Simulation summary

Within r2SCAN, Ru8PtRh3 (space group P1) (close pair) is found to have a shortest Pt···Pt pair distance d_min of 2.708 Å.
Ti7PtC5 (space group R-3m) (middle pair) was studied in r2SCAN, where its shortest Pt···Pt pair distance d_min equals 4.613 Å.
PtNi5W2 (space group C2) (intermediate pair configuration) was studied in r2SCAN, where its shortest Pt···Pt pair distance d_min equals 3.017 Å.
Within r2SCAN, Zn4PtPd12La6 (space group Im-3m) (long dopant–dopant distance) is found to have a shortest Pt···Pt pair distance d_min of 8.409 Å.
Within PBEsol, PtAl7Fe8 (space group I4/mmm) (short dopant–dopant distance) is found to have a shortest Pt···Pt pair distance d_min of 2.711 Å.
Rh5PtNb2 (space group P4/mmm) (long dopant–dopant distance) was studied in r2SCAN, where its shortest Pt···Pt pair distance d_min equals 3.852 Å.
Within r2SCAN, Zn2Au5Pt (space group Pm) (short dopant–dopant distance) is found to have a shortest Pt···Pt pair distance d_min of 2.921 Å.
Within r2SCAN, PtNi5Co2Fe8 (space group C2/m) (long dopant–dopant distance) is found to have a shortest Pt···Pt pair distance d_min of 4.303 Å.